| Compound | System | Theory | Remark | d_N-H [angstrom] | d_N-Hf [angstrom] | Height relative to the topmost heavy atom of the surface before adsorption [angstrom] |
|---|---|---|---|---|---|---|
| β-Si3N4(0001) (6.0 NH2/nm², 6.0 NH/nm²) | N atom (in ClH4HfN2; bonded to 2 H and Hf; one of 2 alike) of the adsorbed product of the step N-HfCl2(NH2)* + NH3 → N-HfCl(NH2)2* + HCl (earlier: HfCl4 binds at N-H and loses Cl as HCl, then NH3 replaces the grafted group's Cl with NH2, releasing HCl), coverage 0.67 per nm² | r2SCAN+rVV10 | the product may have lower forms | 1.01 | 2.08 | 1.9 |